Calculated properties

Within DFT (r2SCAN), the (100) surface of WMoC (P21/c) is found to have a surface formation energy of 3.00 J/m². Within r2SCAN+U, CaNdNiTaO6 (P-1) is found to have a calculated density of 7.14 g/cm3 and a decomposition energy (negative if stable) of -8 meV per atom. Within r2SCAN+rVV10, Li2CaMg2ON2 (R-3m) is found to have a cell volume per atom of 11.2 Å3/atom. Within DFT (r2SCAN), Sc2CSe (R-3m) is found to have an enthalpy of formation of -1.38 eV per atom. YZrN2 (R-3m) was studied in DFT (PBEsol), where its calculated density equals 6.70 g/cm3, its decomposition energy (negative if stable) equals 24 meV per atom and its density of states at the Fermi level equals 0.20 per eV per atom. Within DFT (r2SCAN), Ti4V2Ga2Ge4C3 (C2/c) is found to have a modulus of elasticity in shear of 98 GPa and an E-modulus of 240 GPa. Within DFT (r2SCAN), Pd7Te2(01-12) surface (R-3) is found to have a molecular CH4 adsorption energy (DFT, r2SCAN) of -0.20 eV. Sr3VO4(AsO4) (R3) was studied in DFT (r2SCAN), where its electronic contribution to the dielectric constant equals 3.37, its wavenumber of the lowest optical phonon at the Γ point equals 27 cm^-1 and its frequency of the highest optical mode at the Γ point (LO–TO splitting included) equals 960 cm^-1.